Simulation summary

* Mg_Hf substitutional defect in the TiN(001)/m-HfO2(010)/TiN(001) heterostructure, 3.2 Å from the electrode's outer plane at interface 1, in the monoclinic HfO2, at a site bonded to 7 O, 9.4×10¹³ per cm²: LAK (remark: one site in one model; not checked against measurements) formation energy at the electrode's Fermi level (against hcp Mg and hcp Hf) 0.83 eV